Simulation summary

free-standing (110) slab of polar orthorhombic (Pca21) HfO2 with 8 cation layers, top and bottom surfaces each with 1 adsorbed NH3 per 36 Å² cell, polar direction c
functional: r²SCAN+rVV10
remark: not checked against measurements
polar displacement at the film centre normalised to bulk, projected on the bulk polarisation direction: 92 %
magnitude of the in-plane relative cation–anion displacement in the middle of the slab: 0.264 Å
absolute value of the out-of-plane polar displacement u_OOP (cations relative to anions, slab centre): 0.001 Å

gaseous SiF2(OSiH3)⁺, singlet, cation of: difluoro(siloxo)silicon
functional: ωB97X-D3(BJ)
Hirshfeld charge of the silicon centre: 1.03 e
Hirshfeld charge on each F atom: -0.08 e
Hirshfeld charge on the siloxo ligand: 0.14 e

gaseous CoBr3, name: cobalt tribromide
functional: ωB97M-V without VV10//ωB97X-D3(BJ)
net dipole moment: 0.00 D

gas-phase reaction WHF5 → WF5 + H
functional: r²SCAN-D4//PBE0-D3(BJ)
remark: not checked against measurements
ΔH_diss(298 K) of the bond: 226.0 kJ mol⁻¹

thermal ALD of NiAl on Al/Ni-terminated NiAl(110) from Ni(EtCp)2, then AlI3, then H2, doses: 10 Pa for 2 s then 100 Pa for 10 s then 100 Pa for 10 s, with 5 s purges
functional: a mean-field microkinetic model on r²SCAN+rVV10//rev-vdW-DF2 (worse than guessing on published processes)
remark: this model missed its lab check; growth from the precursor alone may be false; the model has no sink for the precursor's carbon, so any that stays limits growth
ALD window lower temperature limit, 50–400 °C scan: 400 °C

the reaction cyclo[CH(Si)CHCHCHCH]* → (Cp)* + Si* on Si-terminated MnP-type RhSi(011) (axes b < a < c)
functional: rev-vdW-DF2
Si-C separation at the saddle point for the dissociating bond: 2.59 Å
absolute value of the transition-state imaginary frequency, frozen slab: 246 cm⁻¹
net charge on the adsorbate at the saddle point (Bader partitioning): -0.29 e
ZPE difference between transition state and initial state: -0.05 eV

Cu [Fm-3m], Ta-H pair (Ta on Cu's site and interstitial H), 108-site supercell, 1.91 Å apart, sharing 3 host neighbours, H beside 3 Cu
functional: PBEsol on rescaled r²SCAN geometries
remark: not checked against measurements
binding energy of the complex (positive if association is favoured): -0.135 eV

free-standing (011) slab of polar orthorhombic (Pca21) ZrO2 with 12 cation layers, Ps along c, 1 × (F⁻ adsorbed on the + face, F replacing O on the − face) per cell of area 38 Å²
functional: r²SCAN+rVV10
remark: the same calculation in HSE06 missed its lab check; the k-mesh can miss a band edge
ionization energy from the bulk VBM at the positive polar surface: 8.55 eV
ionization energy (IE) from the bulk VBM at the face with negative polarization charge: 6.46 eV

amorphous hydrogenated silicon carbonitride (a-SiCN:H) containing 21 at.% hydrogen (Si46N32C26H28 model), one Ar atom, lowest-energy solute site in one amorphous cell, centred 2.52 Å from the nearest atom of the solute-free host, minimum solute–host separation r(Ar–H) = 2.58 Å
functional: r²SCAN+rVV10
remark: not checked against measurements; the glass is a bond-switching model
solution energy E_sol (gas-phase reference, negative = bound): -0.18 eV
ΔZPE of dissolution: 0.01 eV

beta-Si3N4, substitutional Ti on the Si site (TiSi), BTE-RTA at 300 K, neutral defect density of 1e20 cm^-3
functional: r²SCAN + T-matrix and Boltzmann transport
remark: this method missed its lab check; this method makes the pure crystal's conductivity far too high
upper cutoff frequency for 50% of the cumulative phonon thermal conductivity: 3.4 THz
phonon MFP at 50% thermal conductivity accumulation: 400 nm

oxygen vacancy in amorphous In–Ga–O (In:Ga = 1:1), EF at CBM, ½O2 as reference state, 180-atom structure no. 7
functional: r2SCAN
remark: a learned potential made the glass; not checked against measurements; corrected for the glass's own relaxation
E_form (q = +2, most stable site): 1.80 eV

zinc-blende BAs, interstitial Mo atom (Mo_i)
functional: r²SCAN with HSE06 band edges
remark: a lower state may be missing; such peaks were too low in GaN
emission peak energy for radiative electron capture in charge state +1: 1.15 eV